{"formula": "H_i in a-Ga₂O₃", "case": "180-atom sample no. 8", "xc": "HSE06 (relaxed in HSE06) + transition-state theory with r²SCAN prefactors", "remark": "a learned potential made the glass; the activation energy is too high, to judge by measurements", "log10 of the defect's diffusivity in cm²/s (charge +1, at 100 °C)": -17.8, "log10 of the defect's diffusivity in cm²/s (charge +1, at 200 °C)": -14.3, "log10 of the defect's diffusivity in cm²/s (charge +1, at 300 °C)": -12.1, "log10 of the defect's diffusivity in cm²/s (charge +1, at 400 °C)": -10.7}
{"formula": "oxygen vacancy in amorphous Ga–Zn–O (Ga:Zn = 1:5)", "case": "150-atom sample no. 6", "xc": "HSE06 + transition-state theory with r²SCAN prefactors", "remark": "a learned potential made the glass; not checked against measurements; corrected for the glass's own relaxation", "log10 of the defect's diffusivity in cm²/s (at 100 °C, Fermi level at the conduction band minimum, with trapping at charge 0)": -21.8, "log10 of the defect's diffusivity in cm²/s (at 200 °C, Fermi level at the conduction band minimum, with trapping at charge 0)": -17.0, "log10 of the defect's diffusivity in cm²/s (at 300 °C, Fermi level at the conduction band minimum, with trapping at charge 0)": -13.9, "log10 of the defect's diffusivity in cm²/s (at 400 °C, Fermi level at the conduction band minimum, with trapping at charge 0)": -11.7}
{"formula": "interstitial H in amorphous Ga-Zn oxide (Ga:Zn = 2:1)", "case": "168-atom sample no. 1", "xc": "HISS + transition-state theory with r²SCAN prefactors", "remark": "a learned potential made the glass; the activation energy is too high, to judge by measurements", "log10 of the defect's diffusivity in cm²/s (at 100 °C, Fermi level at the conduction band minimum, with trapping at charge -1)": -26.4, "log10 of the defect's diffusivity in cm²/s (at 200 °C, Fermi level at the conduction band minimum, with trapping at charge -1)": -20.8, "log10 of the defect's diffusivity in cm²/s (at 300 °C, Fermi level at the conduction band minimum, with trapping at charge -1)": -17.2, "log10 of the defect's diffusivity in cm²/s (at 400 °C, Fermi level at the conduction band minimum, with trapping at charge -1)": -14.7}
{"formula": "interstitial H in amorphous In-Ga-Zn-O with an In:Ga:Zn atomic ratio of 1:2:1", "case": "171-atom sample no. 5", "xc": "DD-PBE0 + transition-state theory with r²SCAN prefactors", "remark": "a learned potential made the glass; the activation energy is too high, to judge by measurements; the highest saddle's energy is only estimated", "log10 of the defect's diffusivity in cm²/s (charge +1, at 100 °C)": -16.5, "log10 of the defect's diffusivity in cm²/s (charge +1, at 200 °C)": -13.3, "log10 of the defect's diffusivity in cm²/s (charge +1, at 400 °C)": -9.8}
{"formula": "interstitial H in amorphous In-Hf oxide (In:Hf = 5:1)", "case": "155-atom sample no. 3", "xc": "r²SCAN + transition-state theory", "remark": "a learned potential made the glass; the activation energy is too high, to judge by measurements on In-Ga-Zn oxides", "log10 of the defect's diffusivity in cm²/s (charge +1, at 100 °C)": -16.8, "log10 of the defect's diffusivity in cm²/s (charge +1, at 200 °C)": -13.6, "log10 of the defect's diffusivity in cm²/s (charge +1, at 300 °C)": -11.5, "log10 of the defect's diffusivity in cm²/s (charge +1, at 400 °C)": -10.1}
{"formula": "interstitial H in amorphous In2O3 (in cells of 150 atoms)", "case": "150-atom sample no. 4", "xc": "HISS + transition-state theory with r²SCAN prefactors", "remark": "a learned potential made the glass; the activation energy is too high, to judge by measurements on In-Ga-Zn oxides", "log10 of the defect's diffusivity in cm²/s (charge +1, at 100 °C)": -19.6, "log10 of the defect's diffusivity in cm²/s (charge +1, at 200 °C)": -15.5, "log10 of the defect's diffusivity in cm²/s (charge +1, at 300 °C)": -12.9, "log10 of the defect's diffusivity in cm²/s (charge +1, at 400 °C)": -11.1}
{"formula": "oxygen vacancy in amorphous In–Zn–O (In:Zn = 1:2)", "case": "156-atom sample no. 5", "xc": "DD-PBE0 + transition-state theory with r²SCAN prefactors", "remark": "a learned potential made the glass; not checked against measurements; corrected for the glass's own relaxation", "log10 of the defect's diffusivity in cm²/s (at 200 °C, Fermi level at the conduction band minimum, with trapping at charge 0)": -15.7, "log10 of the defect's diffusivity in cm²/s (at 400 °C, Fermi level at the conduction band minimum, with trapping at charge 0)": -11.0}
{"formula": "interstitial H in amorphous Sn-Zn-O with an Sn/Zn atomic ratio of 1/2", "case": "154-atom sample no. 2", "xc": "DD-PBE0 + transition-state theory with r²SCAN prefactors", "remark": "a learned potential made the glass; the activation energy is too high, to judge by measurements on In-Ga-Zn oxides", "log10 of the defect's diffusivity in cm²/s (charge +1, at 100 °C)": -16.7, "log10 of the defect's diffusivity in cm²/s (charge +1, at 200 °C)": -13.1, "log10 of the defect's diffusivity in cm²/s (charge +1, at 300 °C)": -10.8, "log10 of the defect's diffusivity in cm²/s (charge +1, at 400 °C)": -9.3}
{"formula": "interstitial H in amorphous In-W-Zn-O with an In:W:Zn atomic ratio of 3:1:2", "case": "155-atom sample no. 4", "xc": "DD-PBE0 + transition-state theory with r²SCAN prefactors", "remark": "a learned potential made the glass; the activation energy is too high, to judge by measurements on In-Ga-Zn oxides", "log10 of the defect's diffusivity in cm²/s (charge +1, at 100 °C)": -22.3, "log10 of the defect's diffusivity in cm²/s (charge +1, at 200 °C)": -18.1, "log10 of the defect's diffusivity in cm²/s (charge +1, at 300 °C)": -15.3, "log10 of the defect's diffusivity in cm²/s (charge +1, at 400 °C)": -13.4}
{"formula": "an O vacancy in amorphous In-Ga oxide (In:Ga = 3:1)", "case": "180-atom sample no. 6", "xc": "r²SCAN + transition-state theory", "remark": "a learned potential made the glass; not checked against measurements; corrected for the glass's own relaxation", "log10 of the defect's diffusivity in cm²/s (at 200 °C, Fermi level at the conduction band minimum, with trapping at charge 0)": -14.6}
{"formula": "interstitial H in amorphous In-Ge-O with an In/Ge atomic ratio of 5/1", "case": "155-atom sample no. 6", "xc": "HISS + transition-state theory with r²SCAN prefactors", "remark": "a learned potential made the glass; the activation energy is too high, to judge by measurements on In-Ga-Zn oxides", "log10 of the defect's diffusivity in cm²/s (charge +1, at 100 °C)": -17.4, "log10 of the defect's diffusivity in cm²/s (charge +1, at 200 °C)": -13.8, "log10 of the defect's diffusivity in cm²/s (charge +1, at 300 °C)": -11.4, "log10 of the defect's diffusivity in cm²/s (charge +1, at 400 °C)": -9.8}
{"formula": "interstitial H in amorphous In-Ga-Zn-O with an In:Ga:Zn atomic ratio of 3:1:2", "case": "168-atom sample no. 3", "xc": "HSE06 + transition-state theory with r²SCAN prefactors", "remark": "a learned potential made the glass; the activation energy is too high, to judge by measurements; corrected for the glass's own relaxation", "log10 of the defect's diffusivity in cm²/s (charge +1, at 100 °C)": -18.3, "log10 of the defect's diffusivity in cm²/s (charge +1, at 200 °C)": -14.6, "log10 of the defect's diffusivity in cm²/s (charge +1, at 300 °C)": -12.2, "log10 of the defect's diffusivity in cm²/s (charge +1, at 400 °C)": -10.6}
{"formula": "oxygen vacancy in amorphous Ga–Zn–O (Ga:Zn = 1:1)", "case": "162-atom sample no. 4", "xc": "DD-PBE0 + transition-state theory with r²SCAN prefactors", "remark": "a learned potential made the glass; not checked against measurements; corrected for the glass's own relaxation", "log10 of the defect's diffusivity in cm²/s (at 100 °C, Fermi level at the conduction band minimum, with trapping at charge 0)": -42.8, "log10 of the defect's diffusivity in cm²/s (at 200 °C, Fermi level at the conduction band minimum, with trapping at charge 0)": -33.6, "log10 of the defect's diffusivity in cm²/s (at 300 °C, Fermi level at the conduction band minimum, with trapping at charge 0)": -27.6, "log10 of the defect's diffusivity in cm²/s (at 400 °C, Fermi level at the conduction band minimum, with trapping at charge 0)": -23.3}
{"formula": "interstitial H in amorphous In-Ga oxide (In:Ga = 1:2)", "case": "180-atom sample no. 4", "xc": "HSE06 + transition-state theory with r²SCAN prefactors", "remark": "a learned potential made the glass; the activation energy is too high, to judge by measurements", "log10 of the defect's diffusivity in cm²/s (charge +1, at 100 °C)": -21.6, "log10 of the defect's diffusivity in cm²/s (charge +1, at 200 °C)": -17.4, "log10 of the defect's diffusivity in cm²/s (charge +1, at 300 °C)": -14.6, "log10 of the defect's diffusivity in cm²/s (charge +1, at 400 °C)": -12.6}
{"formula": "H_i in low-density a-InGaZnO₄ (ρ = 4.75 g/cm³)", "case": "168-atom sample no. 1", "xc": "r²SCAN + transition-state theory", "remark": "a learned potential made the glass; the activation energy is too high, to judge by measurements", "log10 of the defect's diffusivity in cm²/s (at 100 °C, Fermi level at the conduction band minimum, with trapping at charge -1)": -15.4}
{"formula": "oxygen vacancy in amorphous indium–gallium–zinc oxide (In:Ga:Zn atomic ratio 3:1:1)", "case": "168-atom sample no. 4", "xc": "HISS + transition-state theory with r²SCAN prefactors", "remark": "a learned potential made the glass; not checked against measurements", "log10 of the defect's diffusivity in cm²/s (at 100 °C, Fermi level at the conduction band minimum, with trapping at charge 0)": -19.9, "log10 of the defect's diffusivity in cm²/s (at 200 °C, Fermi level at the conduction band minimum, with trapping at charge 0)": -15.7, "log10 of the defect's diffusivity in cm²/s (at 300 °C, Fermi level at the conduction band minimum, with trapping at charge 0)": -13.0, "log10 of the defect's diffusivity in cm²/s (at 400 °C, Fermi level at the conduction band minimum, with trapping at charge 0)": -11.1}
{"formula": "oxygen vacancy in amorphous indium–gallium–zinc oxide (In:Ga:Zn atomic ratio 5:1:6)", "case": "162-atom sample no. 7", "xc": "HISS + transition-state theory with r²SCAN prefactors", "remark": "a learned potential made the glass; not checked against measurements; corrected for the glass's own relaxation", "log10 of the defect's diffusivity in cm²/s (charge +2, at 100 °C)": -22.9, "log10 of the defect's diffusivity in cm²/s (charge +2, at 200 °C)": -18.2, "log10 of the defect's diffusivity in cm²/s (charge +2, at 300 °C)": -15.0, "log10 of the defect's diffusivity in cm²/s (charge +2, at 400 °C)": -12.9}
{"formula": "interstitial H in amorphous In-Ga-Zn-O with an In:Ga:Zn atomic ratio of 4:2:3", "case": "168-atom sample no. 5", "xc": "HSE06 + transition-state theory with r²SCAN prefactors", "remark": "a learned potential made the glass; the activation energy is too high, to judge by measurements", "log10 of the defect's diffusivity in cm²/s (charge +1, at 100 °C)": -19.8}
{"formula": "interstitial H in amorphous SnO2", "case": "156-atom sample no. 5", "xc": "HSE06 + transition-state theory with r²SCAN prefactors", "remark": "a learned potential made the glass; the activation energy is too high, to judge by measurements on In-Ga-Zn oxides", "log10 of the defect's diffusivity in cm²/s (charge +1, at 100 °C)": -16.1, "log10 of the defect's diffusivity in cm²/s (charge +1, at 200 °C)": -13.0, "log10 of the defect's diffusivity in cm²/s (charge +1, at 300 °C)": -11.0, "log10 of the defect's diffusivity in cm²/s (charge +1, at 400 °C)": -9.6}
{"formula": "interstitial H in amorphous Ga-Zn-O with an Ga/Zn atomic ratio of 1/2", "case": "156-atom sample no. 6", "xc": "DD-PBE0 + transition-state theory with r²SCAN prefactors", "remark": "a learned potential made the glass; the activation energy is too high, to judge by measurements", "log10 of the defect's diffusivity in cm²/s (at 100 °C, Fermi level at the conduction band minimum, with trapping at charge -1)": -25.8, "log10 of the defect's diffusivity in cm²/s (at 200 °C, Fermi level at the conduction band minimum, with trapping at charge -1)": -20.6, "log10 of the defect's diffusivity in cm²/s (at 300 °C, Fermi level at the conduction band minimum, with trapping at charge -1)": -17.2, "log10 of the defect's diffusivity in cm²/s (at 400 °C, Fermi level at the conduction band minimum, with trapping at charge -1)": -14.8}
{"formula": "interstitial H in amorphous In-Ga-Zn-O with an In:Ga:Zn atomic ratio of 1:3:6", "case": "154-atom sample no. 7", "xc": "r²SCAN + transition-state theory", "remark": "a learned potential made the glass; the activation energy is too high, to judge by measurements", "log10 of the defect's diffusivity in cm²/s (at 100 °C, Fermi level at the conduction band minimum, with trapping at charge -1)": -15.5, "log10 of the defect's diffusivity in cm²/s (at 200 °C, Fermi level at the conduction band minimum, with trapping at charge -1)": -12.5, "log10 of the defect's diffusivity in cm²/s (at 300 °C, Fermi level at the conduction band minimum, with trapping at charge -1)": -10.5, "log10 of the defect's diffusivity in cm²/s (at 400 °C, Fermi level at the conduction band minimum, with trapping at charge -1)": -9.2}